| Formula | Symmetry | Method | Result |
|---|---|---|---|
| CoHf₃S₆ | R-3, No. 148 | r²SCAN | mean Bader atomic volume of cobalt 11.2 Å³; mean Bader atomic volume of hafnium 12.3 Å³; mean Bader atomic volume of sulfur 24.3 Å³ |
| Zr₂Nb₃W | R-3m, No. 166 | r²SCAN | unscreened plasma frequency 4.60 eV; root-mean-square Fermi velocity 3.22 ×10⁵ m/s; bulk resistivity × electron mean free path 8.20 ×10⁻¹⁶ Ω m²; plasma frequency along the direction where it is lowest 4.45 eV; ωp,max 4.88 eV; ρλ along the most favorable axis 7.70 ×10⁻¹⁶ Ω m² |
| Mg6AgZn2 | P-3m1 | r²SCAN | G-modulus 17.8 GPa; E-modulus 48.0 GPa; Poisson's ratio σ 0.34; ρ 3.72 g/cm3; inverse volume compressibility 51.5 GPa; universal anisotropy 8.3 |
| Y₉C₄OI₈ | Pmmn, No. 59 | r2SCAN+rVV10 | dNN(Y–O) 2.16 Å; dNN(Y–C) 2.47 Å; dNN(Y–I) 2.97 Å |
| KAuI₂ | R-3m, No. 166 | r2SCAN+rVV10 shifted to the HSE06 gap | refractive index at 589 nm (E ⊥ c) 1.66; n (E ∥ c, λ = 589 nm) 2.01 |
| Ba₂SrLaSe₄ | P2/m, No. 10 | r2SCAN+rVV10 | maximum ρλ over the transport axes 40.0 ×10⁻¹⁶ Ω m² |
| Cs₂C₂ | P-62m, No. 189 | r2SCAN+SOC | VB spin splitting 0.00 meV; conduction-band spin splitting Δc 0.00 meV |
| Hf₂Nb₂In | I4/mmm, No. 139 | r²SCAN | bulk elastic modulus 127 GPa |
| AuPuI₆ | P-1, No. 2 | r2SCAN+rVV10 | valence-band density-of-states effective mass 5.8 mₑ; effective density of states at the valence band edge at 300 K 3.5e+20 cm⁻³; spacing between the uppermost valence band and the next one of like spin 0.00 eV |
| V₅Ga₃ | I4/mcm, No. 140 | r²SCAN | bulk elastic modulus 132 GPa |
| Ba₂Ir₃PtSn₄ | P-4m2, No. 115 | r²SCAN | formation energy -0.55 eV/atom |
| YbPd₂Al₃ | P6/mmm, No. 191 | r²SCAN | G-modulus 57.1 GPa; E-modulus 147 GPa; Poisson's ratio σ 0.28; ρ 7.34 g/cm3; inverse volume compressibility 112 GPa; universal anisotropy 0.02 |
| Ca₄PtAu₂ | R-3m, No. 166 | r²SCAN | 5d orbital population per Pt atom (occupied states) 9.5; EF-referenced center of mass of the occupied Pt 5d partial DOS -2.86 eV; 5d orbital population per Au atom (occupied states) 9.9; EF-referenced center of mass of the occupied Au 5d partial DOS -4.97 eV |
| Ca₂PtCu₂ | Immm, No. 71 | r²SCAN | stiffness matrix element C11 140 GPa; stiffness matrix element C12 79.8 GPa; stiffness matrix element C13 34.6 GPa; stiffness matrix element C22 127 GPa; stiffness matrix element C23 41.8 GPa; stiffness matrix element C33 90.0 GPa |
| Ag₄Au₅Zn | P4/mmm, No. 123 | r²SCAN | interband ε2 at 3 eV 5.4; interband ε2 at 5 eV 4.3 |
| 2H-CrS₂ | - | r2SCAN+rVV10 | computed direct gap Eg^dir 0.81 eV |